Computed values

With r2SCAN, we obtain for a strontium substitutional on zirconium complexed with a nitrogen substitutional on oxygen in monoclinic zirconium oxide (space group P2_1/c) (charge +3, on the O site with 3 Zr at 2.05 to 2.16 Å) a Bader charge of O (one atom 1.6 Å from the defect's centre) of -0.75 e, a Bader charge of O (one atom 1.7 Å from the defect's centre) of -0.73 e, a Bader charge of Zr (one atom 2.7 Å from the defect's centre) of 2.58 e, a Bader charge of O (mean over 3 atoms 2.9 Å from the defect's centre) of -1.32 e, a Bader charge of O (one atom 3.0 Å from the defect's centre) of -1.36 e and a Bader charge of O (one atom 3.2 Å from the defect's centre) of -1.33 e. Calculations on an O atom (in C4H10O3P; bonded to P; accepting 2 H bonds from O) of reacted BuPO3H2 (split into C4H10O3P (on Hf) and H (on O)) on HfO2 (amorphous, 6.7 surface OH per nm²) (coverage 0.42 per nm²) with r2SCAN on r2SCAN+rVV10 geometries (remark: one small patch, and a learned potential made the glass; other products may be lower) yield a Bader charge of O (ground state) of -1.50 e, a Bader charge of O (with the core hole, counting its charge) of -0.85 e and an adsorbate's gain of Bader electrons with the core hole (which overstates the charge transfer) of 0.19. Calculations on an O atom (in C3H8O3V; bonded to H and V; donating an H bond to O) of the adsorbed product of the step O-VO(OiPr)2* + H2O → O-VO(OH)(OiPr)* + iPrOH (earlier: VO(OiPr)3 binds at O-H and loses OiPr as iPrOH) on α-cristobalite SiO2(101) with 4.9 single silanols per nm² (coverage 0.61 per nm²) with r2SCAN on r2SCAN+rVV10 geometries (remark: the product may have lower forms) yield a Bader charge of O (ground state) of -1.16 e, a Bader charge of O (with the core hole, counting its charge) of -0.75 e and an adsorbate's gain of Bader electrons with the core hole (which overstates the charge transfer) of 0.20.